DFT results

Formula, System, Theory, Remark, Enthalpy of mixing from the two-dimensional end members Sn3S2Se4 and Ge3S2Se4 of the same structure type [meV per atom]
Sn2GeS2Se4, ultrathin sheet, r²SCAN+D3(BJ), doubtful: it includes the strain energy of another functional's geometry, 9.874